First-principles data

[r2SCAN+rVV10] Ba-substituted perovskite SrTiO₃ (4 Ba on Sr sites per 8 formula units), one quasi-random cell, (111) film clamped to the lattice of SrRuO3, space group Cc, pseudocubic axes a ≤ b ≤ c (remark: not checked against measurements; for one orientation of the dopants; omits the quantum motion that keeps real SrTiO3 non-polar; includes local shifts around the defects): mean polar displacement of Ti along a = 0.063 Å, mean polar displacement of Ti along b = 0.063 Å, mean polar displacement of Ti along c = 0.066 Å
[r2SCAN+rVV10] superlattice of alternating (111) layers of perovskite SrTiO₃ and BaZrO₃, alternating layers 2 and 2 cation planes thick, no external stress, P1 structure, pseudocubic setting with a ≤ b ≤ c (remark: not checked against measurements; functionals disagree on how polar it is; omits the quantum motion that keeps real SrTiO3 non-polar): mean polar displacement of Ti along a = 0.006 Å, mean polar displacement of Ti along b = 0.005 Å, mean polar displacement of Ti along c = 0.007 Å
[r2SCAN+rVV10] anatase-phase TiO₂ with 1 Nd substituted for Ti and 1 H inserted interstitially in a cell of 16 formula units, most favorable arrangement found, cell and ions relaxed, space group Pm, axes referred to ideal anatase, a ≤ b (remark: not checked against measurements; includes local shifts around the defects): mean polar displacement of Ti along a = 0.003 Å, mean polar displacement of Ti along b = 0.000 Å, mean polar displacement of Ti along c = 0.012 Å, ionic polarization from formal charges = 3.2 μC/cm²
[LDA] SrTiO₃ (perovskite, 8 f.u. cell, 1 Na in place of Sr, 1 Ta in place of Ti), Cm (No. 8), single SQS cell at zero stress, a ≤ b ≤ c in the pseudocubic setting (remark: not checked against measurements; its symmetry isn't settled; omits the quantum motion that keeps real SrTiO3 non-polar; includes local shifts around the defects): mean polar displacement of Ti along a = 0.034 Å, mean polar displacement of Ti along b = 0.046 Å, mean polar displacement of Ti along c = 0.046 Å
[PBEsol] BaTiO₃ (perovskite, 8 f.u. cell, 3 La in place of Ba, 3 Al in place of Ti), Cm (No. 8), single SQS cell at zero stress, a ≤ b ≤ c in the pseudocubic setting (remark: not checked against measurements; includes local shifts around the defects): mean polar displacement of Ti along a = 0.010 Å, mean polar displacement of Ti along b = 0.007 Å, mean polar displacement of Ti along c = 0.007 Å
[PBEsol] CaTiO₃ (perovskite, 8 f.u.) with Zn-for-Ti substitution (×1) and O vacancy (×1), minimum-energy configuration among those sampled, fully optimized, P1 symmetry, a ≤ b ≤ c in pseudocubic notation (remark: not checked against measurements; includes local shifts around the defects): mean polar displacement of Ti along a = 0.005 Å, mean polar displacement of Ti along b = 0.008 Å, mean polar displacement of Ti along c = 0.049 Å
[r2SCAN+rVV10] superlattice of alternating (110) layers of perovskite SrTiO₃ and SrHfO₃, stacking 2/2, all stresses relaxed, Pc structure, pc axes, a no longer than b (remark: not checked against measurements; omits the quantum motion that keeps real SrTiO3 non-polar): mean polar displacement of Ti along a = 0.006 Å, mean polar displacement of Ti along b = 0.006 Å, mean polar displacement of Ti along c = 0.144 Å
[PBEsol] CaTiO₃ (perovskite, 8 f.u. cell, 2 Nd in place of Ca, 2 Al in place of Ti), one stress-free SQS supercell, Pm symmetry, apc ≤ bpc ≤ cpc (remark: not checked against measurements; the perovskite cell's tilts and polarity may come from its cation order; includes local shifts around the defects): mean polar displacement of Ti along a = 0.000 Å, mean polar displacement of Ti along b = 0.019 Å, mean polar displacement of Ti along c = 0.012 Å